DFT results

When Cs3F6Sc (P21/c) is calculated with r2SCAN, the net magnetic moment is 0.00 μB per atom.
We ran r2SCAN+rVV10 on Br2Co5S4 (P-3m1) and found that its density is 4.74 g/cm³, its energy above competing phases is 134 meV/atom, its cohesive energy is 4.05 eV/atom and its states at Fermi level is 0.64 per eV per atom.